Relaxed structures from a DFT study of RhO(cod) adsorbed on Rh(100)

They can include metastable forms and reference structures, such as a clean host or a free molecule. Learned potentials proposed many of the starting structures, and made any amorphous part.

A slab (C8H12ORh126), relaxed in rev-vdW-DF2 with the first 75 atoms held:
147
Lattice="13.4753 0 0 0 13.4753 0 0 0 27.5" pbc="T T F"
Rh 0 0 6
Rh 2.695 0 6
Rh 5.39 0 6
Rh 8.085 0 6
Rh 10.78 0 6
Rh 0 2.695 6
Rh 2.695 2.695 6
Rh 5.39 2.695 6
Rh 8.085 2.695 6
Rh 10.78 2.695 6
Rh 0 5.39 6
Rh 2.695 5.39 6
Rh 5.39 5.39 6
Rh 8.085 5.39 6
Rh 10.78 5.39 6
Rh 0 8.085 6
Rh 2.695 8.085 6
Rh 5.39 8.085 6
Rh 8.085 8.085 6
Rh 10.78 8.085 6
Rh 0 10.78 6
Rh 2.695 10.78 6
Rh 5.39 10.78 6
Rh 8.085 10.78 6
Rh 10.78 10.78 6
Rh 1.348 1.348 7.906
Rh 4.043 1.348 7.906
Rh 6.738 1.348 7.906
Rh 9.433 1.348 7.906
Rh 12.128 1.348 7.906
Rh 1.348 4.043 7.906
Rh 4.043 4.043 7.906
Rh 6.738 4.043 7.906
Rh 9.433 4.043 7.906
Rh 12.128 4.043 7.906
Rh 1.348 6.738 7.906
Rh 4.043 6.738 7.906
Rh 6.738 6.738 7.906
Rh 9.433 6.738 7.906
Rh 12.128 6.738 7.906
Rh 1.348 9.433 7.906
Rh 4.043 9.433 7.906
Rh 6.738 9.433 7.906
Rh 9.433 9.433 7.906
Rh 12.128 9.433 7.906
Rh 1.348 12.128 7.906
Rh 4.043 12.128 7.906
Rh 6.738 12.128 7.906
Rh 9.433 12.128 7.906
Rh 12.128 12.128 7.906
Rh 0 0 9.811
Rh 2.695 0 9.811
Rh 5.39 0 9.811
Rh 8.085 0 9.811
Rh 10.78 0 9.811
Rh 0 2.695 9.811
Rh 2.695 2.695 9.811
Rh 5.39 2.695 9.811
Rh 8.085 2.695 9.811
Rh 10.78 2.695 9.811
Rh 0 5.39 9.811
Rh 2.695 5.39 9.811
Rh 5.39 5.39 9.811
Rh 8.085 5.39 9.811
Rh 10.78 5.39 9.811
Rh 0 8.085 9.811
Rh 2.695 8.085 9.811
Rh 5.39 8.085 9.811
Rh 8.085 8.085 9.811
Rh 10.78 8.085 9.811
Rh 0 10.78 9.811
Rh 2.695 10.78 9.811
Rh 5.39 10.78 9.811
Rh 8.085 10.78 9.811
Rh 10.78 10.78 9.811
Rh 1.339 1.341 11.737
Rh 4.046 1.349 11.729
Rh 6.74 1.346 11.733
Rh 9.446 1.337 11.746
Rh 12.126 1.358 11.737
Rh 1.353 4.046 11.721
Rh 4.045 4.044 11.731
Rh 6.737 4.043 11.731
Rh 9.429 4.045 11.724
Rh 12.126 4.054 11.727
Rh 1.352 6.741 11.724
Rh 4.044 6.739 11.732
Rh 6.736 6.738 11.732
Rh 9.428 6.739 11.723
Rh 12.127 6.742 11.722
Rh 1.347 9.444 11.731
Rh 4.042 9.434 11.732
Rh 6.736 9.435 11.731
Rh 9.424 9.432 11.719
Rh 12.127 9.436 11.729
Rh 1.337 12.136 11.745
Rh 4.045 12.126 11.73
Rh 6.739 12.127 11.732
Rh 9.446 12.133 11.745
Rh 12.129 12.127 11.731
Rh 0.013 2.739 13.544
Rh 10.77 2.735 13.547
Rh 0.008 8.075 13.547
Rh 10.767 8.088 13.544
Rh 0.075 0.032 13.641
Rh 2.706 0.003 13.552
Rh 5.39 0.001 13.561
Rh 2.7 2.698 13.555
Rh 5.391 2.695 13.557
Rh 8.083 2.698 13.556
Rh -0.001 5.403 13.553
Rh 2.692 5.392 13.556
Rh 5.39 5.391 13.557
Rh 8.088 5.391 13.556
Rh 10.78 5.406 13.555
Rh 2.695 8.087 13.559
Rh 5.39 8.087 13.558
Rh 8.085 8.087 13.557
Rh 0.017 10.75 13.582
Rh 2.7 10.777 13.562
Rh 5.391 10.782 13.559
Rh 8.088 10.772 13.556
Rh 10.784 10.763 13.57
Rh 8.082 13.474 13.554
Rh 10.708 0.014 13.686
O 12.145 0.28 15.013
H 12.449 9.113 15.62
Rh 12.06 11.86 15.642
H 10.31 9.886 16.226
H 1.727 10.952 16.373
C 12.431 9.835 16.453
H 0.783 13.132 16.535
C 11.149 10.292 16.809
H 0.794 8.921 17.044
C 0.238 12.311 17.018
C 1.044 11.059 17.237
C 0.183 9.787 17.346
H 12.181 0.206 17.573
C 12.506 12.638 17.655
H 9.825 11.459 17.989
C 10.755 10.886 18.14
H 1.693 11.172 18.127
H 13.355 9.601 18.387
C 11.833 11.813 18.732
H 10.501 10.075 18.85
H 12.582 11.233 19.289
H 11.365 12.492 19.46

A slab (C8H12ORh126), relaxed in rev-vdW-DF2 with the first 75 atoms held:
147
Lattice="13.4753 0 0 0 13.4753 0 0 0 27.5" pbc="T T F"
Rh 0 0 6
Rh 2.695 0 6
Rh 5.39 0 6
Rh 8.085 0 6
Rh 10.78 0 6
Rh 0 2.695 6
Rh 2.695 2.695 6
Rh 5.39 2.695 6
Rh 8.085 2.695 6
Rh 10.78 2.695 6
Rh 0 5.39 6
Rh 2.695 5.39 6
Rh 5.39 5.39 6
Rh 8.085 5.39 6
Rh 10.78 5.39 6
Rh 0 8.085 6
Rh 2.695 8.085 6
Rh 5.39 8.085 6
Rh 8.085 8.085 6
Rh 10.78 8.085 6
Rh 0 10.78 6
Rh 2.695 10.78 6
Rh 5.39 10.78 6
Rh 8.085 10.78 6
Rh 10.78 10.78 6
Rh 1.348 1.348 7.906
Rh 4.043 1.348 7.906
Rh 6.738 1.348 7.906
Rh 9.433 1.348 7.906
Rh 12.128 1.348 7.906
Rh 1.348 4.043 7.906
Rh 4.043 4.043 7.906
Rh 6.738 4.043 7.906
Rh 9.433 4.043 7.906
Rh 12.128 4.043 7.906
Rh 1.348 6.738 7.906
Rh 4.043 6.738 7.906
Rh 6.738 6.738 7.906
Rh 9.433 6.738 7.906
Rh 12.128 6.738 7.906
Rh 1.348 9.433 7.906
Rh 4.043 9.433 7.906
Rh 6.738 9.433 7.906
Rh 9.433 9.433 7.906
Rh 12.128 9.433 7.906
Rh 1.348 12.128 7.906
Rh 4.043 12.128 7.906
Rh 6.738 12.128 7.906
Rh 9.433 12.128 7.906
Rh 12.128 12.128 7.906
Rh 0 0 9.811
Rh 2.695 0 9.811
Rh 5.39 0 9.811
Rh 8.085 0 9.811
Rh 10.78 0 9.811
Rh 0 2.695 9.811
Rh 2.695 2.695 9.811
Rh 5.39 2.695 9.811
Rh 8.085 2.695 9.811
Rh 10.78 2.695 9.811
Rh 0 5.39 9.811
Rh 2.695 5.39 9.811
Rh 5.39 5.39 9.811
Rh 8.085 5.39 9.811
Rh 10.78 5.39 9.811
Rh 0 8.085 9.811
Rh 2.695 8.085 9.811
Rh 5.39 8.085 9.811
Rh 8.085 8.085 9.811
Rh 10.78 8.085 9.811
Rh 0 10.78 9.811
Rh 2.695 10.78 9.811
Rh 5.39 10.78 9.811
Rh 8.085 10.78 9.811
Rh 10.78 10.78 9.811
Rh 1.345 1.349 11.731
Rh 9.437 1.35 11.724
Rh 12.129 1.348 11.731
Rh 4.037 1.351 11.721
Rh 6.739 1.359 11.727
Rh 1.346 4.044 11.732
Rh 4.038 4.046 11.724
Rh 6.738 4.047 11.722
Rh 9.438 4.043 11.723
Rh 12.13 4.043 11.732
Rh 1.349 6.739 11.732
Rh 4.044 6.749 11.731
Rh 6.739 6.74 11.729
Rh 9.442 6.736 11.719
Rh 12.13 6.74 11.731
Rh 1.345 9.431 11.73
Rh 4.053 9.44 11.745
Rh 6.737 9.432 11.731
Rh 9.419 9.438 11.745
Rh 12.126 9.432 11.732
Rh 1.343 12.13 11.728
Rh 4.05 12.122 11.736
Rh 6.739 12.139 11.737
Rh 9.419 12.117 11.747
Rh 12.125 12.126 11.733
Rh 5.377 0.044 13.544
Rh 8.095 0.039 13.547
Rh 5.382 5.38 13.546
Rh 8.098 5.393 13.544
Rh -0.001 0 13.557
Rh 2.689 0.003 13.555
Rh 10.782 0.003 13.556
Rh 0 2.696 13.557
Rh 2.698 2.697 13.556
Rh 5.391 2.708 13.554
Rh 8.085 2.711 13.555
Rh 10.778 2.696 13.557
Rh 0.001 5.392 13.558
Rh 2.696 5.391 13.559
Rh 10.781 5.392 13.557
Rh -0.001 8.087 13.56
Rh 2.692 8.082 13.562
Rh 5.377 8.053 13.583
Rh 8.085 8.067 13.569
Rh 10.778 8.077 13.556
Rh 0 10.781 13.561
Rh 2.683 10.783 13.552
Rh 5.312 10.812 13.637
Rh 10.783 10.778 13.555
Rh 8.154 10.793 13.689
O 6.712 11.052 15.015
H 6.555 6.395 15.62
Rh 6.812 9.158 15.645
H 8.634 7.279 16.285
H 3.691 8.105 16.294
C 6.513 7.117 16.452
H 4.529 10.325 16.466
C 7.759 7.64 16.844
H 4.701 6.122 16.988
C 5.1 9.534 16.969
C 4.349 8.245 17.174
C 5.263 7.013 17.307
C 6.269 9.921 17.641
H 6.546 10.979 17.565
H 3.674 8.332 18.047
H 8.989 8.869 18.061
C 8.084 8.254 18.185
H 5.544 6.84 18.357
C 6.947 9.132 18.741
H 8.352 7.456 18.905
H 6.208 8.52 19.277
H 7.362 9.833 19.479

A slab (C8H12ORh126), relaxed in rev-vdW-DF2 with the first 75 atoms held:
147
Lattice="13.4753 0 0 0 13.4753 0 0 0 27.5" pbc="T T F"
Rh 0 0 6
Rh 2.695 0 6
Rh 5.39 0 6
Rh 8.085 0 6
Rh 10.78 0 6
Rh 0 2.695 6
Rh 2.695 2.695 6
Rh 5.39 2.695 6
Rh 8.085 2.695 6
Rh 10.78 2.695 6
Rh 0 5.39 6
Rh 2.695 5.39 6
Rh 5.39 5.39 6
Rh 8.085 5.39 6
Rh 10.78 5.39 6
Rh 0 8.085 6
Rh 2.695 8.085 6
Rh 5.39 8.085 6
Rh 8.085 8.085 6
Rh 10.78 8.085 6
Rh 0 10.78 6
Rh 2.695 10.78 6
Rh 5.39 10.78 6
Rh 8.085 10.78 6
Rh 10.78 10.78 6
Rh 1.348 1.348 7.906
Rh 4.043 1.348 7.906
Rh 6.738 1.348 7.906
Rh 9.433 1.348 7.906
Rh 12.128 1.348 7.906
Rh 1.348 4.043 7.906
Rh 4.043 4.043 7.906
Rh 6.738 4.043 7.906
Rh 9.433 4.043 7.906
Rh 12.128 4.043 7.906
Rh 1.348 6.738 7.906
Rh 4.043 6.738 7.906
Rh 6.738 6.738 7.906
Rh 9.433 6.738 7.906
Rh 12.128 6.738 7.906
Rh 1.348 9.433 7.906
Rh 4.043 9.433 7.906
Rh 6.738 9.433 7.906
Rh 9.433 9.433 7.906
Rh 12.128 9.433 7.906
Rh 1.348 12.128 7.906
Rh 4.043 12.128 7.906
Rh 6.738 12.128 7.906
Rh 9.433 12.128 7.906
Rh 12.128 12.128 7.906
Rh 0 0 9.811
Rh 2.695 0 9.811
Rh 5.39 0 9.811
Rh 8.085 0 9.811
Rh 10.78 0 9.811
Rh 0 2.695 9.811
Rh 2.695 2.695 9.811
Rh 5.39 2.695 9.811
Rh 8.085 2.695 9.811
Rh 10.78 2.695 9.811
Rh 0 5.39 9.811
Rh 2.695 5.39 9.811
Rh 5.39 5.39 9.811
Rh 8.085 5.39 9.811
Rh 10.78 5.39 9.811
Rh 0 8.085 9.811
Rh 2.695 8.085 9.811
Rh 5.39 8.085 9.811
Rh 8.085 8.085 9.811
Rh 10.78 8.085 9.811
Rh 0 10.78 9.811
Rh 2.695 10.78 9.811
Rh 5.39 10.78 9.811
Rh 8.085 10.78 9.811
Rh 10.78 10.78 9.811
Rh 1.344 1.343 11.721
Rh 4.04 1.343 11.726
Rh 6.739 1.348 11.73
Rh 9.435 1.35 11.729
Rh 12.12 1.365 11.749
Rh 1.342 4.042 11.729
Rh 4.037 4.043 11.724
Rh 6.728 4.043 11.728
Rh 9.425 4.043 11.734
Rh 12.132 4.043 11.731
Rh 1.344 6.742 11.722
Rh 4.04 6.743 11.725
Rh 6.74 6.737 11.73
Rh 9.437 6.735 11.731
Rh 12.12 6.721 11.749
Rh 1.348 9.434 11.727
Rh 4.043 9.435 11.732
Rh 6.737 9.433 11.731
Rh 9.434 9.435 11.732
Rh 12.126 9.432 11.729
Rh 1.349 12.127 11.727
Rh 4.043 12.126 11.732
Rh 6.737 12.127 11.731
Rh 9.433 12.126 11.731
Rh 12.127 12.13 11.729
Rh 2.699 2.688 13.548
Rh 0.004 8.097 13.549
Rh 0.004 13.465 13.55
Rh 2.691 0.002 13.557
Rh 5.388 0.003 13.556
Rh 10.778 0.005 13.551
Rh 0.048 2.676 13.584
Rh 5.372 2.697 13.554
Rh 8.041 2.678 13.553
Rh 0.039 5.406 13.578
Rh 2.699 5.396 13.55
Rh 5.373 5.388 13.554
Rh 8.043 5.407 13.554
Rh 2.691 8.084 13.557
Rh 5.388 8.082 13.556
Rh 8.084 8.093 13.556
Rh 10.779 8.082 13.552
Rh 2.692 10.78 13.557
Rh 5.39 10.78 13.558
Rh 8.085 10.78 13.557
Rh 10.78 10.781 13.561
Rh 13.474 10.781 13.554
Rh 8.085 13.468 13.555
Rh 10.754 2.651 13.676
Rh 10.761 5.442 13.685
O 10.129 4.048 14.962
Rh 12.158 4.013 15.43
H 0.187 1.754 15.944
H 0.162 6.312 15.913
H 1.95 4.754 16.196
C 13.442 5.42 16.532
H 11.385 1.708 16.569
C 13.339 2.57 16.61
H 11.455 6.133 16.881
C 11.982 2.525 16.995
C 1.208 4.711 17.015
H 1.912 2.676 17.212
C 12.176 5.353 17.151
C 0.981 3.234 17.396
H 1.655 5.27 17.86
H 10.285 3.244 18.036
C 11.372 3.192 18.203
C 11.914 4.613 18.449
H 0.771 3.136 18.473
H 12.836 4.578 19.047
H 11.181 5.179 19.042
H 11.518 2.559 19.099

A slab (C8H12ORh126), relaxed in rev-vdW-DF2 with the first 75 atoms held:
147
Lattice="13.4753 0 0 0 13.4753 0 0 0 27.5" pbc="T T F"
Rh 0 0 6
Rh 2.695 0 6
Rh 5.39 0 6
Rh 8.085 0 6
Rh 10.78 0 6
Rh 0 2.695 6
Rh 2.695 2.695 6
Rh 5.39 2.695 6
Rh 8.085 2.695 6
Rh 10.78 2.695 6
Rh 0 5.39 6
Rh 2.695 5.39 6
Rh 5.39 5.39 6
Rh 8.085 5.39 6
Rh 10.78 5.39 6
Rh 0 8.085 6
Rh 2.695 8.085 6
Rh 5.39 8.085 6
Rh 8.085 8.085 6
Rh 10.78 8.085 6
Rh 0 10.78 6
Rh 2.695 10.78 6
Rh 5.39 10.78 6
Rh 8.085 10.78 6
Rh 10.78 10.78 6
Rh 1.348 1.348 7.906
Rh 4.043 1.348 7.906
Rh 6.738 1.348 7.906
Rh 9.433 1.348 7.906
Rh 12.128 1.348 7.906
Rh 1.348 4.043 7.906
Rh 4.043 4.043 7.906
Rh 6.738 4.043 7.906
Rh 9.433 4.043 7.906
Rh 12.128 4.043 7.906
Rh 1.348 6.738 7.906
Rh 4.043 6.738 7.906
Rh 6.738 6.738 7.906
Rh 9.433 6.738 7.906
Rh 12.128 6.738 7.906
Rh 1.348 9.433 7.906
Rh 4.043 9.433 7.906
Rh 6.738 9.433 7.906
Rh 9.433 9.433 7.906
Rh 12.128 9.433 7.906
Rh 1.348 12.128 7.906
Rh 4.043 12.128 7.906
Rh 6.738 12.128 7.906
Rh 9.433 12.128 7.906
Rh 12.128 12.128 7.906
Rh 0 0 9.811
Rh 2.695 0 9.811
Rh 5.39 0 9.811
Rh 8.085 0 9.811
Rh 10.78 0 9.811
Rh 0 2.695 9.811
Rh 2.695 2.695 9.811
Rh 5.39 2.695 9.811
Rh 8.085 2.695 9.811
Rh 10.78 2.695 9.811
Rh 0 5.39 9.811
Rh 2.695 5.39 9.811
Rh 5.39 5.39 9.811
Rh 8.085 5.39 9.811
Rh 10.78 5.39 9.811
Rh 0 8.085 9.811
Rh 2.695 8.085 9.811
Rh 5.39 8.085 9.811
Rh 8.085 8.085 9.811
Rh 10.78 8.085 9.811
Rh 0 10.78 9.811
Rh 2.695 10.78 9.811
Rh 5.39 10.78 9.811
Rh 8.085 10.78 9.811
Rh 10.78 10.78 9.811
Rh 1.337 1.348 11.731
Rh 4.039 1.343 11.724
Rh 6.734 1.342 11.721
Rh 9.439 1.355 11.737
Rh 12.12 1.358 11.745
Rh 1.344 4.043 11.729
Rh 4.038 4.043 11.722
Rh 6.727 4.044 11.727
Rh 9.422 4.044 11.737
Rh 12.129 4.042 11.731
Rh 1.349 6.746 11.719
Rh 4.042 6.743 11.723
Rh 6.735 6.742 11.724
Rh 9.443 6.724 11.746
Rh 12.123 6.724 11.745
Rh 1.346 9.435 11.731
Rh 4.042 9.435 11.732
Rh 6.737 9.434 11.731
Rh 9.434 9.431 11.733
Rh 12.129 9.431 11.732
Rh 1.347 12.129 11.732
Rh 4.042 12.126 11.732
Rh 6.736 12.126 11.731
Rh 9.431 12.124 11.729
Rh 12.129 12.126 11.73
Rh 2.706 2.687 13.547
Rh 8.041 2.682 13.544
Rh 2.692 5.404 13.544
Rh 8.045 5.401 13.547
Rh 2.694 0 13.559
Rh 5.388 0.003 13.556
Rh 10.748 2.619 13.64
Rh 0.031 2.679 13.582
Rh 5.378 2.696 13.553
Rh 0.018 5.387 13.57
Rh 5.374 5.39 13.555
Rh 0.008 8.083 13.556
Rh 2.693 8.085 13.557
Rh 5.389 8.083 13.556
Rh 8.082 8.088 13.556
Rh 10.782 8.089 13.554
Rh 2.693 10.781 13.558
Rh 5.39 10.78 13.557
Rh 8.085 10.78 13.557
Rh 10.779 10.781 13.561
Rh 13.473 10.779 13.559
Rh 0.003 13.471 13.562
Rh 8.082 13.47 13.555
Rh 10.777 13.465 13.552
Rh 10.767 5.463 13.686
O 10.504 4.025 15.013
H 1.673 3.733 15.619
Rh 12.399 4.111 15.643
H 0.889 5.866 16.235
H 13.322 0.97 16.358
H 11.138 1.901 16.523
C 0.95 3.745 16.452
C 0.487 5.022 16.814
H 1.872 1.908 17.036
C 11.955 2.448 17.009
C 13.211 1.647 17.225
C 1.004 2.513 17.339
H 10.577 3.97 17.571
C 11.621 3.651 17.652
H 12.792 6.336 18.001
H 13.1 0.993 18.111
C 13.367 5.407 18.147
H 1.187 2.813 18.382
C 12.441 4.324 18.733
H 0.701 5.659 18.859
H 13.022 3.575 19.289
H 11.759 4.789 19.459
